DFT results

With r²SCAN, we obtain for SrNiAl4Si2 in No. 123 an incompressibility of 91 GPa.
Calculations on Na8As2Te in No. 166 with r²SCAN yield an incompressibility of 23 GPa.
With r²SCAN+rVV10, we obtain for Ca2CuZn2P3 in No. 194 an incompressibility of 79 GPa.
With r²SCAN, we obtain for FeGa in No. 53 an incompressibility of 135 GPa.
With r²SCAN, we obtain for Mg2Cd3TeS4 in No. 119 an incompressibility of 55 GPa.
Calculations on Ba2SrWO6 in No. 225 with r²SCAN yield an incompressibility of 116 GPa.
With r²SCAN+U, we obtain for MgMn2SnO6 in No. 146 an incompressibility of 170 GPa.
Calculations on HfTi2N2 in Immm with r²SCAN yield an incompressibility of 213 GPa.
In the lab, HfO2 (PbCl2 type, Pnma) shows a bulk modulus of 340 GPa. Calculations on t-HfO2 with r²SCAN yield an incompressibility of 201 GPa.
With r²SCAN, we obtain for double perovskite Rb2NaInF6 an incompressibility of 45 GPa.
Calculations on InGeSe3 in No. 148 with r²SCAN+rVV10 yield an incompressibility of 33 GPa.
With r²SCAN, we obtain for Sc3Te2 in No. 62 an incompressibility of 75 GPa.
Calculations on Ba2ZnF6 in I4/mmm with r²SCAN yield an incompressibility of 67 GPa.
With r²SCAN, we obtain for MgMn8Si10O30 in No. 1 an incompressibility of 104 GPa.
Calculations on Zr5Sn3Si in No. 193 with r²SCAN yield an incompressibility of 117 GPa.
Calculations on Pr2CuFeO6 in No. 14 with r²SCAN+U yield an incompressibility of 168 GPa.
With r²SCAN, we obtain for BaTi(PO4)2 in P-3m1 an incompressibility of 80 GPa.
With r²SCAN+rVV10, we obtain for Cs2SiCl6 in Fm-3m an incompressibility of 16 GPa.
With r²SCAN+U, we obtain for MoO2 in Pnma an incompressibility of 179 GPa.
With r²SCAN, we obtain for Sc5As4Te in No. 71 an incompressibility of 86 GPa.
Calculations on MgS2O7 in No. 2 with r²SCAN yield an incompressibility of 37 GPa.
With r²SCAN, we obtain for HfCoGa5 in P4/mmm an incompressibility of 122 GPa.
With r²SCAN+U, we obtain for 4H-BaMnO3 in P63/mmc an incompressibility of 132 GPa.
Calculations on LiSrPO4 in No. 169 with r²SCAN yield an incompressibility of 75 GPa.